Relaxed structures from a DFT study of CF2C(O)CHC(CF)O adsorbed on Al/Cu-terminated θ-CuAl2(101)

They can include metastable forms and reference structures, such as a clean host or a free molecule. Learned potentials proposed many of the starting structures, and made any amorphous part.

A slab (Al64C5Cu32F3HO2), relaxed in rev-vdW-DF2 with the first 40 atoms held:
107
Lattice="14.366 0 0 -5.9777 13.0633 0 0 0 25" pbc="T T F"
Al 4.841 0.175 6
Al 9.481 1.808 6
Al -0.245 3.441 6
Al 4.395 5.074 6
Al 9.035 6.707 6
Al -0.691 8.339 6
Al 3.949 9.972 6
Al 8.589 11.605 6
Cu 0.677 1.055 6.348
Cu 5.317 2.688 6.348
Cu 9.958 4.321 6.348
Cu 0.232 5.954 6.348
Cu 4.872 7.587 6.348
Cu 9.512 9.22 6.348
Cu -0.214 10.852 6.348
Cu 4.426 12.485 6.348
Al 12.49 0.901 6.696
Al 2.764 2.534 6.696
Al 7.404 4.167 6.696
Al -2.322 5.8 6.696
Al 2.318 7.433 6.696
Al 6.958 9.066 6.696
Al -2.768 10.699 6.696
Al 1.872 12.332 6.696
Al 7.045 1.556 7.896
Al 11.685 3.189 7.896
Al 1.959 4.822 7.896
Al 6.599 6.455 7.896
Al -3.127 8.088 7.896
Al 1.513 9.721 7.896
Al 6.153 11.353 7.896
Al -3.573 12.986 7.896
Cu 4.492 1.402 8.244
Cu 9.132 3.035 8.244
Cu -0.594 4.668 8.244
Cu 4.046 6.301 8.244
Cu 8.686 7.934 8.244
Cu -1.04 9.567 8.244
Cu 3.6 11.2 8.244
Cu 8.24 12.833 8.244
Al 10.016 0.641 8.591
Al 0.299 2.268 8.568
Al 4.944 3.902 8.603
Al 9.561 5.562 8.588
Al -0.122 7.18 8.586
Al 4.502 8.807 8.589
Al 9.154 10.442 8.586
Al -0.578 12.084 8.573
Al 12.467 0.873 9.749
Al 2.748 2.459 9.741
Al 6.902 9.061 9.712
Al 1.85 12.258 9.748
Al 7.392 4.1 9.78
Al -2.349 5.752 9.756
Al 2.288 7.385 9.766
Al -2.786 10.643 9.758
Cu 3.643 0.075 10.15
Cu 8.266 1.71 10.141
Cu -1.474 3.355 10.148
Cu -1.915 8.26 10.134
Cu 2.775 9.867 10.142
Cu 7.403 11.547 10.129
Cu 3.196 5.004 10.201
Cu 7.773 6.67 10.195
Al 0.617 4.673 10.44
Al 4.857 11.454 10.448
Al 5.733 1.492 10.491
Al 10.353 3.129 10.501
Al 9.894 8.083 10.503
Al 0.234 9.626 10.536
Al -4.882 12.937 10.5
Al 5.312 6.306 10.621
Al 9.576 5.482 11.533
Al -0.291 7.109 11.618
Al -0.642 11.96 11.619
Al 9.948 0.61 11.705
Al 0.191 2.151 11.673
Al 4.864 3.76 11.679
Al 9.065 10.416 11.714
Al 4.399 9.18 11.911
Cu 7.435 0.298 12.026
Cu 12.042 2.01 12.046
Cu 2.309 3.505 11.985
Cu 7.096 5.099 12.048
Cu -2.763 6.884 12.032
Cu 6.55 10.29 12.033
Cu -3.175 11.748 12.03
Cu 1.953 8.514 12.114
O 4.905 7.384 12.169
Al 2.028 5.954 12.254
Al 7.491 8.082 12.262
Al 1.907 11.017 12.337
Al 2.751 1.162 12.369
Al 7.383 2.738 12.387
Al 12.024 4.493 12.365
Al -2.745 9.372 12.358
Al 6.596 12.733 12.357
C 4.36 7.105 13.449
O 7.343 6.771 13.479
C 2.929 7.314 13.459
C 5.134 6.791 14.53
C 6.561 6.689 14.605
F 2.424 7.392 14.753
H 4.585 6.636 15.46
C 7.204 6.442 15.774
F 8.517 6.317 15.884
F 6.595 6.292 16.944

A slab (Al64C5Cu32F3HO2), relaxed in rev-vdW-DF2 with the first 40 atoms held:
107
Lattice="14.366 0 0 -5.9777 13.0633 0 0 0 25" pbc="T T F"
Al 4.841 0.175 6
Al 9.481 1.808 6
Al -0.245 3.441 6
Al 4.395 5.074 6
Al 9.035 6.707 6
Al -0.691 8.339 6
Al 3.949 9.972 6
Al 8.589 11.605 6
Cu 0.677 1.055 6.348
Cu 5.317 2.688 6.348
Cu 9.958 4.321 6.348
Cu 0.232 5.954 6.348
Cu 4.872 7.587 6.348
Cu 9.512 9.22 6.348
Cu -0.214 10.852 6.348
Cu 4.426 12.485 6.348
Al 12.49 0.901 6.696
Al 2.764 2.534 6.696
Al 7.404 4.167 6.696
Al -2.322 5.8 6.696
Al 2.318 7.433 6.696
Al 6.958 9.066 6.696
Al -2.768 10.699 6.696
Al 1.872 12.332 6.696
Al 7.045 1.556 7.896
Al 11.685 3.189 7.896
Al 1.959 4.822 7.896
Al 6.599 6.455 7.896
Al -3.127 8.088 7.896
Al 1.513 9.721 7.896
Al 6.153 11.353 7.896
Al -3.573 12.986 7.896
Cu 4.492 1.402 8.244
Cu 9.132 3.035 8.244
Cu -0.594 4.668 8.244
Cu 4.046 6.301 8.244
Cu 8.686 7.934 8.244
Cu -1.04 9.567 8.244
Cu 3.6 11.2 8.244
Cu 8.24 12.833 8.244
Al 10.048 0.645 8.58
Al 0.3 2.283 8.574
Al 4.946 3.921 8.588
Al 9.579 5.545 8.575
Al -0.151 7.168 8.587
Al 4.478 8.824 8.598
Al 9.172 10.429 8.634
Al -0.588 12.084 8.598
Al 2.742 2.507 9.711
Al -2.348 5.739 9.737
Al 1.847 12.304 9.744
Al 12.471 0.845 9.765
Al 7.385 4.122 9.768
Al 2.29 7.389 9.773
Al 6.923 9.015 9.756
Al -2.785 10.655 9.806
Cu 8.296 1.733 10.145
Cu -1.457 3.355 10.138
Cu 3.19 5.005 10.145
Cu 7.819 6.63 10.145
Cu 3.686 0.088 10.225
Cu -1.898 8.281 10.19
Cu 2.712 9.925 10.184
Cu 7.382 11.513 10.154
Al 0.225 9.662 10.445
Al 5.756 1.558 10.49
Al 10.366 3.146 10.508
Al 0.649 4.776 10.478
Al 5.276 6.424 10.513
Al 9.905 8.038 10.513
Al 4.828 11.327 10.506
Al -4.949 13.014 10.476
Al 4.883 3.852 11.644
Al -0.207 7.057 11.573
Al 4.446 8.739 11.637
Al 9.982 0.58 11.675
Al 0.203 2.263 11.672
Al 9.499 5.453 11.655
Al 9.019 10.324 11.723
Cu 7.494 0.403 12.042
Cu 12.071 1.969 12.036
Cu 2.337 3.649 12.022
Cu 6.984 5.26 12.038
Cu -2.758 6.823 11.981
Cu 6.518 10.141 12.043
O -0.29 10.673 11.992
Cu -3.41 11.811 11.994
Cu 1.919 8.485 12.065
Al -0.737 12.497 12.158
Al 2.685 1.303 12.259
Al 7.427 2.879 12.367
Al 12.032 4.46 12.352
Al 2.318 6.107 12.353
Al 6.987 7.763 12.352
Al -2.791 9.346 12.384
Al 2.263 11.152 12.365
Al 6.529 12.641 12.351
C -0.158 10.039 13.249
C 1.159 9.835 13.572
O -1.82 12.256 13.598
C -1.437 9.878 13.964
C -1.878 11.204 14.478
H -1.377 9.125 14.761
F 1.429 9.366 14.828
C -2.378 11.412 15.706
F -2.813 12.585 16.153
F -2.508 10.456 16.625

A slab (Al64C5Cu32F3HO2), relaxed in rev-vdW-DF2 with the first 40 atoms held:
107
Lattice="14.366 0 0 -5.9777 13.0633 0 0 0 25" pbc="T T F"
Al 4.841 0.175 6
Al 9.481 1.808 6
Al -0.245 3.441 6
Al 4.395 5.074 6
Al 9.035 6.707 6
Al -0.691 8.339 6
Al 3.949 9.972 6
Al 8.589 11.605 6
Cu 0.677 1.055 6.348
Cu 5.317 2.688 6.348
Cu 9.958 4.321 6.348
Cu 0.232 5.954 6.348
Cu 4.872 7.587 6.348
Cu 9.512 9.22 6.348
Cu -0.214 10.852 6.348
Cu 4.426 12.485 6.348
Al 12.49 0.901 6.696
Al 2.764 2.534 6.696
Al 7.404 4.167 6.696
Al -2.322 5.8 6.696
Al 2.318 7.433 6.696
Al 6.958 9.066 6.696
Al -2.768 10.699 6.696
Al 1.872 12.332 6.696
Al 7.045 1.556 7.896
Al 11.685 3.189 7.896
Al 1.959 4.822 7.896
Al 6.599 6.455 7.896
Al -3.127 8.088 7.896
Al 1.513 9.721 7.896
Al 6.153 11.353 7.896
Al -3.573 12.986 7.896
Cu 4.492 1.402 8.244
Cu 9.132 3.035 8.244
Cu -0.594 4.668 8.244
Cu 4.046 6.301 8.244
Cu 8.686 7.934 8.244
Cu -1.04 9.567 8.244
Cu 3.6 11.2 8.244
Cu 8.24 12.833 8.244
Al 10.05 0.649 8.581
Al 0.298 2.273 8.594
Al 4.963 3.898 8.598
Al 9.575 5.538 8.595
Al -0.11 7.176 8.594
Al 4.476 8.809 8.588
Al 9.123 10.459 8.589
Al -0.555 12.067 8.636
Al 12.424 0.878 9.758
Al 2.735 2.477 9.767
Al 7.402 4.117 9.762
Al -2.337 5.766 9.753
Al 6.926 9.02 9.756
Al -2.796 10.648 9.757
Al 1.9 12.319 9.754
Al 2.298 7.384 9.85
Cu 3.603 0.101 10.134
Cu 8.338 1.732 10.145
Cu -1.446 3.379 10.133
Cu 3.182 4.975 10.136
Cu 7.82 6.627 10.135
Cu -1.902 8.259 10.15
Cu 2.728 9.912 10.235
Cu 7.339 11.575 10.17
Al 5.691 1.614 10.462
Al 10.371 3.247 10.471
Al 0.635 4.778 10.478
Al 5.284 6.388 10.503
Al 9.915 8.045 10.504
Al 0.183 9.617 10.521
Al -4.904 12.982 10.49
Al 4.851 11.265 10.581
Al 4.491 8.696 11.559
Al 9.12 10.375 11.565
Al 0.209 2.289 11.742
Al 4.851 3.877 11.703
Al 9.499 5.516 11.695
Al -0.215 7.072 11.651
Al -0.751 12.066 11.65
Cu 7.327 0.465 11.94
Cu 12.015 2.098 12.019
Cu 2.338 3.572 12.043
Cu 6.988 5.232 12.031
Cu -2.755 6.904 12.039
Cu 6.66 10.088 12.041
Cu -3.219 11.788 12.038
Al 9.91 0.829 12.105
Cu 1.961 8.443 12.183
Al 1.612 11.113 12.223
Al 7.012 7.705 12.346
O 4.447 12.058 12.349
Al 7.225 13.041 12.276
Al 2.804 1.21 12.374
Al 7.412 2.879 12.358
Al 12.092 4.548 12.351
Al 2.237 6.003 12.384
Al -2.763 9.4 12.359
C 5.121 11.392 13.418
C 6.456 11.752 13.578
O 2.248 11.147 13.867
C 3.084 10.147 14.146
C 4.45 10.329 14.115
C 2.437 8.815 14.186
H 5.089 9.591 14.601
F 3.282 7.845 14.712
F 7.063 11.293 14.722
F 1.296 8.792 14.956

A slab (Al64C5Cu32F3HO2), relaxed in rev-vdW-DF2 with the first 40 atoms held:
107
Lattice="14.366 0 0 -5.9777 13.0633 0 0 0 25" pbc="T T F"
Al 4.841 0.175 6
Al 9.481 1.808 6
Al -0.245 3.441 6
Al 4.395 5.074 6
Al 9.035 6.707 6
Al -0.691 8.339 6
Al 3.949 9.972 6
Al 8.589 11.605 6
Cu 0.677 1.055 6.348
Cu 5.317 2.688 6.348
Cu 9.958 4.321 6.348
Cu 0.232 5.954 6.348
Cu 4.872 7.587 6.348
Cu 9.512 9.22 6.348
Cu -0.214 10.852 6.348
Cu 4.426 12.485 6.348
Al 12.49 0.901 6.696
Al 2.764 2.534 6.696
Al 7.404 4.167 6.696
Al -2.322 5.8 6.696
Al 2.318 7.433 6.696
Al 6.958 9.066 6.696
Al -2.768 10.699 6.696
Al 1.872 12.332 6.696
Al 7.045 1.556 7.896
Al 11.685 3.189 7.896
Al 1.959 4.822 7.896
Al 6.599 6.455 7.896
Al -3.127 8.088 7.896
Al 1.513 9.721 7.896
Al 6.153 11.353 7.896
Al -3.573 12.986 7.896
Cu 4.492 1.402 8.244
Cu 9.132 3.035 8.244
Cu -0.594 4.668 8.244
Cu 4.046 6.301 8.244
Cu 8.686 7.934 8.244
Cu -1.04 9.567 8.244
Cu 3.6 11.2 8.244
Cu 8.24 12.833 8.244
Al 10.016 0.639 8.591
Al 0.298 2.268 8.569
Al 4.937 3.897 8.6
Al 9.555 5.562 8.589
Al -0.121 7.178 8.591
Al 4.516 8.81 8.589
Al 9.158 10.447 8.584
Al -0.581 12.086 8.573
Al 12.465 0.874 9.75
Al 2.744 2.458 9.744
Al 6.928 9.073 9.716
Al 1.848 12.257 9.745
Al 7.387 4.09 9.77
Al -2.352 5.751 9.754
Al 2.297 7.386 9.766
Al -2.784 10.643 9.761
Cu 8.267 1.708 10.139
Cu -1.472 3.356 10.148
Cu -1.911 8.26 10.137
Cu 2.779 9.867 10.139
Cu 7.394 11.551 10.134
Cu 3.643 0.077 10.15
Cu 3.191 5.003 10.204
Cu 7.762 6.673 10.207
Al 0.617 4.684 10.447
Al 4.852 11.438 10.448
Al 5.732 1.491 10.488
Al 10.351 3.134 10.503
Al 9.881 8.078 10.514
Al 0.236 9.622 10.536
Al -4.884 12.929 10.502
Al 5.306 6.275 10.57
Al 9.572 5.487 11.539
Al -0.283 7.109 11.628
Al -0.645 11.957 11.615
Al 9.95 0.608 11.695
Al 0.192 2.152 11.667
Al 4.856 3.756 11.688
Al 9.04 10.388 11.704
Cu 7.433 0.298 12.023
Cu 12.042 2.01 12.045
Cu 2.305 3.508 11.992
Cu 7.1 5.079 12.03
Cu -2.761 6.883 12.029
Al 4.344 9.22 11.995
Cu 6.535 10.289 12.04
Cu -3.183 11.749 12.028
Cu 1.962 8.508 12.104
O 5.024 7.411 12.218
Al 2.05 5.958 12.266
Al 7.119 7.973 12.278
Al 1.891 11.018 12.336
Al 2.746 1.162 12.368
Al 7.375 2.726 12.393
Al 12.024 4.493 12.363
Al -2.791 9.367 12.352
Al 6.588 12.733 12.359
C 2.985 7.341 13.438
O 7.352 6.722 13.542
C 4.409 7.082 13.47
C 6.556 6.532 14.644
C 5.134 6.678 14.554
F 2.464 7.428 14.731
H 4.554 6.478 15.455
C 7.173 6.15 15.789
F 8.481 5.983 15.905
F 6.539 5.888 16.926
